Computed values

## AlN in the NaCl (B1) structure containing 25% indium on the metal sites, fully relaxed, single Al36In12N48 SQS
DFT-LDA results
remark: the same calculation in r2SCAN+rVV10 missed its lab check
energy relative to the wurtzite phase: 445.0 meV per formula unit

## amorphous InGaZnO4 cooled from the melt at 3 K/ps, Zn atom (bonded to 4 O at 1.95 to 2.08 Å), non-defective cell, melt-quench realization 8
r2SCAN with semicore states results
remark: such values missed their lab check; a learned potential made the glass
electric quadrupole interaction constant C_Q(⁶⁷Zn): -16.6 MHz

## •Si≡Si3 defect near the Al2O3/Si(001) interface, 0.5 Å into the Si from interface 2, the lower (001) face of Si against Al2O3, total charge 0, reaction: Si• + H2O → Si-OH + H
RPBE results
remark: one path at one site in one model; the released atom ends up bonded, not free; the start was held apart, and is no minimum; the path dips below its start; not checked against measurements
energy of the initial state with respect to the neutral dangling bond plus free H2O: 0.33 eV

## reaction Si(CH3)2(N(C(CH3)(NCH3))(CH3))* → Me-amd* + Si(CH3)2* on Ir(111), Me-amd: N,N'-dimethylacetamidinate
rev-vdW-DF2 results
remark: not checked against measurements
reaction energy relative to isolated adsorbed species, without coadsorbate interactions: -0.42 eV

## AlN(10-10), with one OH on each top Al and one H on each top N, after adsorbing 4.3 HCl per nm², cell area 0.93 nm²
r2SCAN+rVV10 results
remark: a rebuilt layer, which a real surface needn't reach; the starting surface has a lower form
valence band edge of the top half of the slab, referenced to the vacuum level: -7.60 eV
CBM of the slab's upper half vs. vacuum: -2.94 eV

## diamond-cubic Ge, fluorine-vacancy pair (F_i–Va_Ge), at the measured lattice, charge -2, spin 1/2, about C1 symmetry
HSE results
remark: probably depends on the cell's size; sensitive to the k-mesh
net spin magnetization summed over all F sites: 0.02 electrons
net spin magnetization summed over all Ge sites: 0.97 electrons

## clean (0001) facet of Co, reaction MoCl5 → MoCl4* + Cl* at a full inhibitor layer of acetic acid (bound by AcOH → C2H3O2* + ½ H2; 6.8 per nm²), surface cell area 1.47 nm², p = 10 Pa
transition-state theory on rev-vdW-DF2//r2SCAN+rVV10 results
remark: not checked against measurements; a product has no bond to the surface, and might desorb; each molecule is taken to wait as the bound ion; from a constrained structure, not a true saddle; the adsorbed precursor is ionized, so this holds only at about one per cell; the inhibitors move aside, over an unknown barrier; the product can fall back, so it assumes a further step that takes 1 s; with estimated vibrations
base-10 logarithm of the per-site net rate in s⁻¹ at 250 °C, assuming no competing reactions: -10.3
base-10 logarithm of the per-site net rate in s⁻¹ at 400 °C, assuming no competing reactions: -11.2
base-10 logarithm of the per-site net rate in s⁻¹ at 550 °C, assuming no competing reactions: -11.7

## clean (0001) facet of Ru, reaction RuO4 → RuO3* + O* at a full inhibitor layer of benzenethiol (bound by PhSH → C6H5* + S* + ½ H2; 1.9 per nm²), supercell area of 1.57 nm²
optB88-vdW//r2SCAN+rVV10 results
remark: not checked against measurements
saddle-point energy relative to the isolated reactants: -3.04 eV
E_TS(inhibited) − E_TS(uninhibited), each at its best site: 1.52 eV

## a free-standing (111) film of 5 cation layers cut from monoclinic (P21/c) HfO2, at -1.5% biaxial strain, bare
r2SCAN+rVV10 results
remark: not checked against measurements
γ_surf (mean of both faces, relative to the equally strained crystal): 1.68 J/m²
energy relative to the unstrained bulk monoclinic (P21/c) phase: 511.1 meV per cation
energy of the corresponding bulk at the same strain with respect to unstrained monoclinic (P21/c) bulk: 17.6 meV per cation
absolute electrostatic potential energy difference between the vacuum regions on either side of the slab: 0.00 eV

## Hf0.5Zr0.5O2:(Sc,F) in the polar Pca2₁ phase, 6.25% cation-site Sc and 3.12% anion-site F, fully relaxed, single Hf15Zr15Sc2O62F2 SQS
r2SCAN+rVV10 results
average clamped static dielectric constant: 22.2
ε_aa(0) at fixed strain, a being the long axis: 19.6
ε_b at fixed strain (static): 23.5
static relative permittivity ε_r along the polar c-axis at constant strain: 23.6

## NMe3 adsorbed on α-cristobalite SiO2(101) with 2.4 OSiMe3 and 2.4 OH per nm², not dissociated, surface concentration 0.61E14 cm-2
rev-vdW-DF2//r2SCAN+rVV10 results
remark: not checked against measurements; distant slab atoms move, so it may depend on the cell's size; one of several forms of this termination
energy of adsorption, negative when adsorption is favorable: -0.56 eV

## amorphous Al2O3/amorphous InGaZnO4 heterostructure, O vacancy with added Cl (charge +1; 5.2 Å into the amorphous Al2O3 from the interface; nearest its centre are Cl at 0.0 Å, Al at 2.3 Å and Al at 2.3 Å) in a stack
PBEsol on HSE06 geometries results
remark: atoms' shifts narrowly missed their lab check; one small model of the interface
defect-induced Al 2p BE shift without final-state effects (one atom 2.3 Å from the defect center, lower signed value of the 2 site types there): 0.24 eV
initial-state Al 2p core-electron binding energy shift (ΔCEBE) induced by the defect on one atom lying 2.3 Å from its centre, the higher in value of 2 classes at that radius: 0.74 eV
Al 2p ΔBE due to the defect (initial state, single atom, r = 2.4 Å from the defect centre): 0.54 eV
O 1s ΔBE due to the defect (initial state, single atom, r = 2.6 Å from the defect centre): 0.22 eV
defect-induced O 1s BE shift without final-state effects (one atom 2.8 Å from the defect center, lower signed value of the 2 site types there): 0.33 eV
initial-state O 1s core-electron binding energy shift (ΔCEBE) induced by the defect on one atom lying 2.8 Å from its centre, the higher in value of 2 classes at that radius: 0.39 eV

## clean (110) facet of Mo, reaction [C5H14NSi]* + HfCl4 → Cl* + [C5H14NSi]HfCl3* at a full inhibitor layer of (dimethylamino)trimethylsilane (bound by SiMe3(NMe2) → SiC5H14N* + ½ H2; 2.0 per nm²), surface cell area 1.54 nm², p = 10 Pa
transition-state theory on r2SCAN+rVV10 results
remark: not checked against measurements; the product can fall back, so it assumes a further step that takes 1 s; with estimated vibrations
base-10 logarithm of the per-site net rate in s⁻¹ at 150 °C, assuming no competing reactions: -14.0
base-10 logarithm of the per-site net rate in s⁻¹ at 250 °C, assuming no competing reactions: -13.9
base-10 logarithm of the per-site net rate in s⁻¹ at 350 °C, assuming no competing reactions: -13.7

## gaseous GeCl3(OSiMe3)
PBE0-D3(BJ) results
shortest centre–ligand Ge–Cl bond length: 2.112 Å
maximum centre–ligand Ge–Cl bond distance: 2.127 Å
Ge-O bond distance, center to ligand: 1.716 Å
central Ge atomic charge from intrinsic atomic orbitals: 1.21 e
q(Ge) of the central atom from Bader analysis: 2.15 e

## ligand-loss step on Al/Ir-terminated IrAl(110) (Ir(CH3CH(CH2)CH3)F5* → IrF5* + CH3CH(CH2)CH3*)
r2SCAN+rVV10//rev-vdW-DF2 results
remark: the same calculation in rev-vdW-DF2 missed its lab check; a bond is so stretched that an adsorbate may be little more than its pieces; the barrier may be far too high, as the path may not begin at the reactant's lowest pose; only an estimate, as no saddle converged
reaction barrier measured from the adsorbed reactant: 0.77 eV

## single gas-phase pair of neutral Cr and Sn atoms, b = 0 trajectory on the lowest electronic state found, as a function of relative translational energy
scalar-relativistic LDA results
remark: not checked against measurements
minimum interatomic separation R_min in a collision at 1000 eV: 0.609 Å
minimum interatomic separation R_min in a collision at 3000 eV: 0.4293 Å

## gaseous BH(NMe2), name: (dimethylamido)hydridoboron
ωB97M-V//ωB97X-D3(BJ) results
remark: not checked against measurements; the ion is at best metastable
EA (adiabatic): -0.04 eV
E(neutral) − E(anion) at the anion's equilibrium geometry: 0.20 eV

## gaseous Si(OMe)3(OEt), name: ethoxytrimethoxysilane
ωB97M-V//ωB97X-D3(BJ) results
O(2p) character of the hole left by vertical ionisation: 75 %
C(2p) character of the hole left by vertical ionisation: 13 %
H(1s) character of the hole left by vertical ionisation: 10 %
√⟨r²⟩ of the orbital emptied upon vertical ionization: 2.0 Å

## gas-phase reaction Pd(mmp)2 → Pd(mmp) + mmp, mmp: 1-methoxy-2-methyl-2-propoxo
ωB97M-V//PBE0-D3(BJ) results
remark: not checked against measurements; unsure, as CCSD(T) disagrees
bond-breaking enthalpy at 298 K: 308.5 kJ/mol
ΔG_rxn at 298 K and 1 bar: 236 kJ/mol
ΔG_rxn at 500 K and 1 bar: 185 kJ/mol
ΔG_rxn at 700 K and 1 bar: 135 kJ/mol

## gaseous MgCl(NHMe), name: chloro(methylamido)magnesium
ωB97M-V//ωB97X-D3(BJ) results
remark: not checked against measurements
vertical ionisation energy (VIE): 8.38 eV
IE_ad: 8.08 eV
electron affinity (vertical): 0.05 eV
EA (adiabatic): 0.56 eV
E(neutral) − E(anion) at the anion's equilibrium geometry: 1.22 eV

## a-In–Ga–Zn–O with cation ratio In:Ga:Zn = 2:1:1, O atom (bonded to 2 In and 1 Ga; 3.20 Å from the defect) at an O vacancy (charge +2; the missing O was bonded to 2 In and 1 Ga; nearest metals In at 2.3 Å, Ga at 2.4 Å, In at 2.4 Å, In at 2.7 Å and Ga at 3.5 Å)
r²SCAN results
remark: not checked against measurements; a learned potential made the glass; includes a lasting rearrangement of the glass; without the cell's charged background, about 0.2 eV higher per unit of positive charge; with the core hole its sign may differ
initial-state O 1s core-level shift (CLS) from the mean O binding energy in the defect-free film: 0.68 eV
initial-state contribution to the O 1s binding energy shift, referenced to the same atom with no defect present: 0.25 eV

## aqueous Si-O scission with HF as the etching species (SiF3-OSi(OH)F2 cluster for SiO2), explicit solvation by 3 further H2O, 1 mol dm⁻³ etchant, by an associative mechanism
ωB97M-V/SMD//B3LYP-D4 results
remark: this method missed its lab check; in ωB97M-V/SMD it lies below a neighboring minimum, so is no barrier from that side
ΔG(separated reactants → H-transfer TS3) at 25 °C: -7.5 kJ/mol

## Si–Si bond-breaking reaction in H2O solution between the OH⁻ anion and an edge SiHF-Si unit of the H-saturated Si10 cage representing a silicon (100) facet, explicit solvation by 3 further H2O, 1 mol dm⁻³ etchant, by an associative mechanism
ωB97M-V/SMD//B3LYP-D4 results
remark: this method missed its lab check; no saddle was found, so a constrained structure stands in for it
E_el(TS2, Si–Si breaking) − E_el(separated reactants): -89.2 kJ/mol

## 3C-SiC (space group F-43m), hydrogen-vacancy pair (H_i–Va_Si), 3C polytype, charge 0, spin 3/2, about C3v symmetry, nucleus: Si with 4 C at 1.85 to 1.90 Å, 1.85 Å from the atom with the most spin, mean of 3 alike
DD-PBE0 on HSE06 geometries results
remark: a state with opposed spins is lower; not HSE06's ground state
Voronoi atomic spin population ρ: 0.011 electrons

## the aqueous cleavage of the Si-Si bond of Si(SiH3)(OH)2-SiH3 (a cluster model of silicon) by OH⁻, 3 further explicit waters, etchant at 1 mol/L, associative path
DLPNO-CCSD(T)/CBS//B3LYP-D4 plus ωB97M-V/SMD solvation results
remark: this method missed its lab check
largest free energy barrier at 25 °C measured from the reactants or any preceding minimum: 51.3 kJ/mol
common logarithm of the transition-state theory (TST) rate per bond per second in 1 molar etchant at 25 °C: 3.8

## monoclinic ZrO2 (space group P21/c) with 12.5% Si on the cation sublattice, the dopants stacked plane by plane in adjacent cation planes perpendicular to the c axis of the polar phase, variable-cell relaxation to zero stress, Zr28Si4O64 supercell
r2SCAN+rVV10 results
remark: the monoclinic phase is strongly distorted
Si effective coordination number: 4.9
d_mean(Si), bond length: 1.744 Å
Zr effective coordination number: 6.3
d_mean(Zr), bond length: 2.122 Å
O effective coordination number: 2.8
d_mean(O), bond length: 2.037 Å

## CH2NH2* → CH2* + NH2* on Si-terminated IrSi(011) (lattice parameters b < a < c)
r2SCAN+rVV10//rev-vdW-DF2 results
remark: not checked against measurements
reaction energy relative to isolated adsorbed species, without coadsorbate interactions: -0.58 eV

## gas-phase conversion of SiBr4 to SiBr3Cl via protonolysis by HCl with release of HBr
PBE0-D3(BJ)//ωB97X-D3(BJ) results
remark: the same calculation in ωB97M-V missed its lab check on activation energies
singlet TS enthalpy relative to isolated reactants (T = 298 K): 146.7 kJ/mol

## initially bare α-Al2O3(0001), after adsorbing 7.3 HCl per nm², reaction HCl(g) → HCl(surface, split or whole), 1.37 nm² cell
r2SCAN+rVV10 results
remark: not checked against measurements; a rebuilt layer, which a real surface needn't reach
average reaction energy from zero to this coverage: -1.58 eV
avg. reaction energy, initial coverage 5.1 nm⁻², final coverage as stated: -0.39 eV

## bare Cu2O(111), ordered monolayer of the amine C6H7N (R-NH2 → RNH2*, R = phenyl), 4.84 molecules per nm², 3 per cell
rev-vdW-DF2 results
remark: this kind of calculation missed its lab check; such tilts were far too large; a non-stoichiometric surface may be more stable; not every molecule is bonded to the surface; includes a rearrangement of the surface
average chain tilt angle with respect to the surface normal: 27.3 deg

## ZrO2:Ba (Pca2₁, 9.38% cation-site substitution, 4.69% of O sites vacant for charge balance), zero external stress, one Zr29Ba3O61 SQS supercell, one domain, index 1 for the long axis and 3 for the polar axis, pointing along P relative to fluorite
GGA-PBEsol results
remark: not checked against measurements; the polar phase is strongly distorted
C44: 67 GPa
C55: 46 GPa
C66: 55 GPa

## amorphous SiBCN (hydrogen content 8 at.%, cell composition Si28B24N54C8H10), one CO2 molecule, most stable site in a single supercell, center 2.78 Å from the nearest unperturbed host atom, shortest guest–host distance d(O–H) = 2.41 Å
r2SCAN on r2SCAN+rVV10 geometries results
remark: not checked against measurements; the glass is a bond-switching model; for the intact gas, which may also react with the glass
solution energy (relative to the free gas, negative if bound): -0.20 eV